## low-density amorphous structure of InGaZnO4 at 5.24 grams per cubic centimetre, O atom (neighbours Ga at 1.82 Å (which has 3 O), Zn at 1.86 Å (3 O), In at 2.24 Å (5 O); 2.65 Å from the defect) at an O vacancy holding one H (charge +1; as H on metal; the missing O was bonded to 2 Ga and 2 Zn; nearest metals Ga at 1.8 Å, Ga at 1.9 Å, Zn at 2.6 Å, Zn at 3.3 Å and Zn at 3.6 Å)
HSE06 ΔSCF on r²SCAN geometries results
remark: not checked against measurements; a learned potential made the glass; without the cell's charged background, about 0.2 eV higher per unit of positive charge
ΔBE(O 1s) relative to the O mean in the defect-free film: 0.41 eV